Simulation summary

[PBEsol on HSE06 geometries] amorphous HfO₂/amorphous In₃GaZn₂O₈ heterostructure, O vacancy with added H (charge +3; 1.1 Å into the amorphous In3GaZn2O8 from the interface; nearest its centre are H at 0.0 Å, O at 1.0 Å and O at 1.7 Å) in a stack (remark: atoms' shifts narrowly missed their lab check; one small model of the interface; includes a wider rearrangement of the stack; atoms move off their sites; the passivant doesn't stay bonded at the defect): initial-state In 3d XPS shift produced by the defect at a single atomic site 2.9 Å from its center = 0.66 eV, initial-state O 1s XPS shift produced by the defect at a single atomic site 2.9 Å from its center = 0.64 eV, initial-state Hf 4f XPS shift produced by the defect at a single atomic site 2.9 Å from its center = 0.74 eV, initial-state O 1s XPS shift produced by the defect at a single atomic site 3.0 Å from its center = 0.65 eV, initial-state O 1s XPS shift produced by the defect at a single atomic site 3.2 Å from its center = 1.14 eV, initial-state O 1s XPS shift produced by the defect at a single atomic site 3.3 Å from its center = 0.45 eV
[PBEsol ΔSCF on r2SCAN+rVV10 geometries] hydroxylated monoclinic ZrO2(-111), with 4.5 bridging OH per nm², surface O atom (bonded to H and Zr, and to W of the adsorbate; 0.5 Å above the adsorbate-free surface's top heavy atom) beside intact adsorbed WF6, coverage 0.75 per nm² (remark: its lab check passed, but had no case like this; a bond of the surface opens): O 1s BE (vs. E_vac of the adsorbate-free surface, one-point calibration to experiment) = 537.04 eV, O 1s binding energy shift relative to the substrate peak = 2.21 eV